Computed values

PtAuAl in Cmme, #67, 2 + 2 superlattice / PET-OMat-S (machine-learned potential) / ΔH$_{f}$: -0.56 eV per atom
Pd$_{2}$AgGa in P4/mmm, #123 / r2SCAN / ΔH$_{f}$: -0.46 eV per atom